θ-Al2O3 [C2/m], H interstitial neighboring a Si-on-Al substitution (H_i–Si_Al); HSE06; total magnetisation (charge state +2) 0 μ_B; total magnetisation (charge state 0) 0 μ_B
ordered Sb2Se0.75S2.25 [P-1], Sn-on-Sb substitution (Sn_Sb), Wyckoff 2i, at 0.14 0.82 0.53 in direct coordinates; HSE06; transition level (+/-) above E_v 0.59 eV; transition level (+/-) below E_c 1.09 eV
Cl3CsNi(11-20) surface [P63/mmc], Cl termination above CsNiCl, from the bulk band edges; r2SCAN+U+rVV10; ionization potential (IP) 7.20 eV
M'-type DyO4Ta(11-1) surface, O termination above 2 O, from the bulk band edges; HSE06 (remark: 4f levels left out); CBM depth below vacuum 2.59 eV
ordered ZnTe0.5Se0.5 [P3m1], Nd-on-Zn substitution (Nd_Zn), 1a position (0, 0, 0), optimal growth conditions for forming this defect; r2SCAN+rVV10 with HSE06 band edges; defect formation energy E^f for a mid-gap Fermi level 0.96 eV
Hg2P2O7·2H2O [P-1], Li-on-Hg substitution (Li_Hg), Wyckoff 2i, at 0.19 0.23 0.02 in direct coordinates; r2SCAN with HSE06 band edges (remark: further charges may be stable); ZPL energy for electron capture by the 0 charge state 2.40 eV; reorganisation energy λ for electron capture by a centre of charge 0 1.33 eV; average phonon energy ⟨ħω⟩ for electron trapping at a defect of charge 0 74 meV; classical barrier for nonradiative electron capture in the 0 charge state 0.21 eV; emission peak energy for radiative electron capture in charge state 0 1.07 eV; FWHM at room temperature of the luminescence from electron capture by a centre of charge 0 0.78 eV
OSeTh [P4/nmm], F-on-Se substitution (F_Se); DD-RSH-CAM; donor level (+/0) above E_v 1.76 eV; donor level (+/0) below E_c 0.01 eV
Sc6In2O [Fm-3m], dilute Co solute; r2SCAN (remark: it replaces In; with a chemical potential of -1.53 eV for the replaced atom); solution enthalpy referenced to the pure solute element 0.29 eV
ordered In0.25Al0.75Sb [P-43m], Sb antisite on the Al site (Sb_Al); HSE06; double donor level (2+/+) above E_v 0.51 eV; double donor level (2+/+) below E_c 0.99 eV; donor level (+/0) above E_v 0.88 eV; donor level (+/0) below E_c 0.62 eV
Sr2RhN [P4/mmm], (100) surface, ending in half a plane of Sr over SrRhN; r2SCAN+rVV10; perpendicular relaxation of the outermost strontium atoms away from the slab's central plane -0.25 Å
MgP2 [P43212], P vacancy defect (Vac_P), 8b position, fractional coordinates 0.02, 0.02, 0.63; r2SCAN with HSE06 band edges; ZPL position for hole capture by a center of charge 0 1.13 eV; Franck–Condon relaxation energy on hole trapping by the 0 charge state 0.64 eV; mean energy of the phonons coupled to hole capture by a centre of charge 0 19 meV; lower bound on the HR factor for hole capture at charge 0 33.0; classical barrier for nonradiative hole capture in charge state 0 0.10 eV; photoluminescence peak energy for radiative recombination of a valence-band hole with the defect in charge state 0 0.50 eV
rock-salt CdS, Ho-on-Cd substitution (Ho_Cd), at the defect's most favorable μ limit; r2SCAN with HSE06 band edges (remark: Its formation energy is below zero at every Fermi level, so either the crystal takes up this defect in bulk, or a competing phase that would limit it isn't listed); charge-state +1 formation energy (E_F at the VB maximum) -1.55 eV; charge-state 0 formation energy (E_F at the VB maximum) -0.31 eV